First-principles data

polar orthorhombic (Pca21) Hf0.5Zr0.5O2 with Ga on 6.25% of the cation sites and compensating vacancies on 1.56% of the O sites, (001) film at +2% biaxial strain, one quasi-random Hf15Zr15Ga2O63 cell by r²SCAN+rVV10 -> Ga effective coordination number 4.6, average length of bonds to Ga 1.951 Å, Hf effective coordination number 6.4, average length of bonds to Hf 2.134 Å, Zr effective coordination number 6.4, average length of bonds to Zr 2.144 Å
layered hexagonal GaN doped with 33.3 cat% In, held flat, clamped to the wurtzite phase's (0001) plane at +1% biaxial strain, one quasi-random Ga32In16N48 cell by r²SCAN+rVV10 -> Ga effective coordination number 3.2, average length of bonds to Ga 1.880 Å, In effective coordination number 3.7, average length of bonds to In 2.092 Å, N effective coordination number 3.0, average length of bonds to N 1.921 Å
layered hexagonal polymorph of GaN (kept unbuckled) with scandium on 25% of all metal sites and every other basal plane left dopant-free, stress-free, Ga36Sc12N48 cell by r²SCAN+rVV10 -> Ga effective coordination number 4.1, average length of bonds to Ga 2.008 Å, Sc effective coordination number 4.5, average length of bonds to Sc 2.091 Å, N effective coordination number 4.2, average length of bonds to N 2.027 Å
wurtzite-type GaN with dysprosium substituted on 8.33% of the cation sites, stress-free, one quasi-random Ga44Dy4N48 cell by r²SCAN+rVV10 -> Ga effective coordination number 4.0, average length of bonds to Ga 1.952 Å, Dy effective coordination number 4.0, average length of bonds to Dy 2.204 Å, N effective coordination number 3.9, average length of bonds to N 1.960 Å
layered hexagonal GaN doped with 50 cat% Sc, held flat, stress-free, one quasi-random Ga24Sc24N48 cell by r²SCAN+rVV10 -> Ga effective coordination number 4.2, average length of bonds to Ga 2.022 Å, Sc effective coordination number 4.8, average length of bonds to Sc 2.137 Å, N effective coordination number 4.5, average length of bonds to N 2.077 Å
layered hexagonal (held flat) Ga0.75Sc0.25N with In on 4.17% of the cation sites, stress-free, one quasi-random Ga34Sc12In2N48 cell by r²SCAN+rVV10 -> Ga effective coordination number 3.9, average length of bonds to Ga 1.985 Å, Sc effective coordination number 4.6, average length of bonds to Sc 2.121 Å, In effective coordination number 4.6, average length of bonds to In 2.159 Å
wurtzite-type GaN with lanthanum substituted on 33.3% of the cation sites, (0001) film at -3% biaxial strain, one quasi-random Ga32La16N48 cell by r²SCAN+rVV10 -> Ga effective coordination number 3.8, average length of bonds to Ga 1.957 Å, La effective coordination number 4.1, average length of bonds to La 2.382 Å, N effective coordination number 3.1, average length of bonds to N 1.995 Å
wurtzite-type GaN with scandium substituted on 50% of the cation sites, (0001) film at -3% biaxial strain, one quasi-random Ga24Sc24N48 cell by r²SCAN+rVV10 -> Ga effective coordination number 4.0, average length of bonds to Ga 1.950 Å, Sc effective coordination number 4.0, average length of bonds to Sc 2.064 Å, N effective coordination number 3.9, average length of bonds to N 1.999 Å